First-principles data

Sn3Sc7N2 in I4/mmm, tetragonal
functional: r2SCAN meta-GGA
principal plasma energy ratio ħω_p,mid/ħω_p,max: 1
α_sol (flat surface): 53 %
visible light transmittance of a film 200 nm thick: 0.00 %
−ε′/ε″ (555 nm): 0.00
R(555 nm): 44 %
polarization contrast in reflectance at 555 nm: 3 points

InAlBi2 in I-42d
functional: r2SCAN meta-GGA
remark: only rough, in a semimetal
principal plasma energy ratio ħω_p,mid/ħω_p,max: 0.99

1T-tantalum ditelluride in P-3m1, trigonal
functional: r2SCAN meta-GGA
principal plasma energy ratio ħω_p,mid/ħω_p,max: 1
α_sol (flat surface): 56 %
−ε′/ε″ (1550 nm): 0.70
R(1550 nm): 54 %
polarization contrast in reflectance at 1550 nm: 62 points

HfPd2 in I4/mmm
functional: r2SCAN meta-GGA
principal plasma energy ratio ħω_p,mid/ħω_p,max: 1
α_sol (flat surface): 51 %
visible light transmittance of a film 10 nm thick: 41 %
−ε′/ε″ (532 nm): 0.00
R(532 nm): 37 %
polarization contrast in reflectance at 532 nm: 4 points

ThSi2-type YSi2 in I41/amd
functional: r2SCAN meta-GGA
principal plasma energy ratio ħω_p,mid/ħω_p,max: 0.84
α_sol (flat surface): 32 %
−ε′/ε″ (1064 nm): 0.51
R(1064 nm): 74 %
polarization contrast in reflectance at 1064 nm: 10 points

Ta3S2 in Aem2, orthorhombic
functional: r2SCAN meta-GGA
remark: only rough, in a semimetal
principal plasma energy ratio ħω_p,mid/ħω_p,max: 0.89

AlB2-type NbB2 in P6/mmm
functional: r2SCAN meta-GGA
principal plasma energy ratio ħω_p,mid/ħω_p,max: 0.96
α_sol (flat surface): 25 %
visible light transmittance of a film 10 nm thick: 23 %
−ε′/ε″ (633 nm): 0.66
R(633 nm): 69 %
polarization contrast in reflectance at 633 nm: 2 points

ordered HoTe0.2S0.8 in R-3m, rhombohedral
functional: r²SCAN+rVV10
principal plasma energy ratio ħω_p,mid/ħω_p,max: 1
α_sol (flat surface): 31 %

Bi2ZnCa in I4/mmm, tetragonal
functional: r2SCAN meta-GGA
principal plasma energy ratio ħω_p,mid/ħω_p,max: 1
α_sol (flat surface): 46 %
visible light transmittance of a film 200 nm thick: 0.00 %
−ε′/ε″ (555 nm): 0.00
R(555 nm): 47 %
polarization contrast in reflectance at 555 nm: 0 points

Sc5O in C2/c, monoclinic
functional: r2SCAN meta-GGA
principal plasma energy ratio ħω_p,mid/ħω_p,max: 0.80
α_sol (flat surface): 48 %
visible light transmittance of a film 10 nm thick: 31 %
−ε′/ε″ (633 nm): 0.00
R(633 nm): 48 %
polarization contrast in reflectance at 633 nm: 2 points

Nb2Zr2C3 in R-3m, rhombohedral
functional: r²SCAN+rVV10
principal plasma energy ratio ħω_p,mid/ħω_p,max: 1
α_sol (flat surface): 47 %
visible light transmittance of a film 10 nm thick: 27 %
−ε′/ε″ (633 nm): 0.00
R(633 nm): 49 %
polarization contrast in reflectance at 633 nm: 4 points

Re4Hf9As in P63/mmc, hexagonal
functional: r2SCAN meta-GGA
principal plasma energy ratio ħω_p,mid/ħω_p,max: 1
α_sol (flat surface): 47 %
visible light transmittance of a film 200 nm thick: 0.00 %
−ε′/ε″ (555 nm): 0.00
R(555 nm): 51 %
polarization contrast in reflectance at 555 nm: 2 points

Ta3AlN4 in Pm-3m, cubic
functional: r2SCAN meta-GGA
principal plasma energy ratio ħω_p,mid/ħω_p,max: 1
α_sol (flat surface): 10 %
visible light transmittance of a film 10 nm thick: 37 %
−ε′/ε″ (800 nm): 3.88
R(800 nm): 93 %
polarization contrast in reflectance at 800 nm: 0 points

RuMo3Nb6 in P21/m, monoclinic
functional: r²SCAN+rVV10
principal plasma energy ratio ħω_p,mid/ħω_p,max: 0.95
α_sol (flat surface): 32 %
visible light transmittance of a film 200 nm thick: 0.00 %
−ε′/ε″ (555 nm): 0.11
R(555 nm): 59 %
polarization contrast in reflectance at 555 nm: 2 points

Sc3Sb2Se in Immm, orthorhombic
functional: r²SCAN+rVV10
principal plasma energy ratio ħω_p,mid/ħω_p,max: 0.99
α_sol (flat surface): 59 %
visible light transmittance of a film 200 nm thick: 0.00 %
−ε′/ε″ (555 nm): 0.00
R(555 nm): 39 %
polarization contrast in reflectance at 555 nm: 1 points

CaCdPb in P-62m
functional: r2SCAN meta-GGA
principal plasma energy ratio ħω_p,mid/ħω_p,max: 1
α_sol (flat surface): 42 %
visible light transmittance of a film 10 nm thick: 16 %
−ε′/ε″ (300 nm): 1.0065
R(300 nm): 63 %
polarization contrast in reflectance at 300 nm: 8 points